First-principles data

[HSE06] Ca2Sb2O7 [P21]: theoretical smallest direct gap = 2.15 eV, calculated density = 5.12 g/cc, energy relative to competing phases = 109 meV atom⁻¹
[r2SCAN+U, scaled to measurement] MgBe2F6 [Ibam]: r2SCAN+U-derived photon energy of Mn(II) emission = 2.58 eV
[r2SCAN] Zr20Pd3Ge9 [P63/mcm]: theoretical VBM–CBM gap = 0.00 eV
[r2SCAN+rVV10] RbVN2 [Pbca]: Wulff shape elongation = 1, flatness of the minimum-surface-energy crystal shape = 1.03, largest {hkl} Wulff area fraction = 37 %, Wulff-shape surface energy Σγ_hkl A_hkl/ΣA_hkl = 1.46 J m-2, formation energy of a 5 nm nanoparticle = -0.792 eV/atom, ECS sphericity = 0.93
[r2SCAN] (111)-oriented double perovskite La2MgHfO6 surface: surface energy γ = 1.29 J m-2
[r2SCAN] Zr2O2N [P-3m1]: calculated density = 6.45 g/cc, energy relative to competing phases = 232 meV atom⁻¹, cohesive energy E_c = 7.16 eV/atom, D(E_F) = 0.57 per eV per atom
[r2SCAN+rVV10] Sc2W3O12 [Pbcn]: incompressibility = 28 GPa
[HSE06] Ge [P43212]: theoretical VBM–CBM gap = 0.95 eV